{"compound": "In2BaSi3O10", "space_group": "P21/m", "method": "r2SCAN", "wavenumber ν̃ of the most intense IR line [cm^-1]": 1015, "integrated intensity of the strongest infrared absorption band [km/mol]": 1749, "total infrared intensity [km/mol]": 11502, "max. polar LO freq. [cm^-1]": 1099}
{"compound": "quicklime", "space_group": "P63/mmc", "system": "temperature: 300 K", "method": "r2SCAN", "phonon frequency below which 50% of the heat is carried for a grain size of 100 nm [cm^-1]": 148, "phonon frequency below which 90% of the heat is carried for a grain size of 100 nm [cm^-1]": 264}
{"compound": "BeAg2GeO4", "space_group": "I-4", "method": "r2SCAN", "elastic constant C16 [GPa]": 1.6}
{"compound": "chalcopyrite SnMgAs2", "method": "r2SCAN and r2SCAN+rVV10", "max. EO coefficient rij [pm/V]": 4.33, "maximum electro-optic figure of merit n³r [pm/V]": 130, "maximum electro-optic figure of merit n³r/ε (ε along the field) [pm/V]": 10.8}